Calculated properties

Pb2SeTe (Pmm2) (+2.4% uniaxial strain along [010]) was studied in PBEsol, where its volume per atom equals 31.9 Å³ per atom.
Within PBEsol, Ti4PtLi (P4/mmm) (-2.4% biaxial strain in the (110) plane) is found to have a volume per atom of 15.8 Å³ per atom.
Ni2Ag2SnSb (P4mm) (on the lattice of Ag2Au2SnSb) was studied in HSE06, where its lowest optical-branch frequency at the BZ center (negative for an imaginary mode) equals -70.78 cm-1.
SnPb5Si2 (I-4) was studied in PET-OMAD-S (machine-learned potential), where its lowest optical-branch frequency at the BZ center (negative for an imaginary mode) equals 24.80 cm-1.
Within SCAN, InGaAlBP4 (I-4) is found to have a volume per atom of 18.9 Å³ per atom.
Mg4PdSn (I422) (on the lattice of Mg4PdAl) was studied in r²SCAN, where its lowest optical-branch frequency at the BZ center (negative for an imaginary mode) equals 87.14 cm-1.
BeMg3S2Se2 (R3m) was studied in HSE06, where its computed band gap equals 3.79 eV.
VOCl2Br (C2/m) (on the lattice of TaOCl2Br) was studied in GW (G0W0 from r2SCAN), where its computed Eg^dir equals 2.404 eV.
MgCdZnSe2S (C2) was studied in r2SCAN+D4, where its average electron effective mass equals 0.17 m_e.
Within r²SCAN, YAg2Zn2 (I4/mmm) is found to have a volume per atom of 19.2 Å³ per atom.
Within PBEsol, TiMo2Pt (Ama2) (remark: doubtful) is found to have a room-temperature resistivity of 142.2 uOhm cm.
Zr2InN (R3m) was studied in PBEsol, where its room-temperature resistivity equals 29.6 uOhm cm.
Pb4ZnSe2Te3 (R3m) was studied in HISS, where its computed Eg^dir equals 1.323 eV and its mh* (harmonic average over directions) equals 0.917 m_e.
LaAu2ZnSi (I-4m2) was studied in PBEsol+D3, where its formation enthalpy equals -0.63 eV atom⁻¹.
Within HISS+SOC, Cu4Zn2Al (I4/mmm) is found to have a computed band gap of 0.00 eV.
Li3H2F (Immm) was studied in PBEsol (remark: without LO-TO splitting), where its highest-frequency Γ mode without LO–TO splitting equals 1002 cm-1.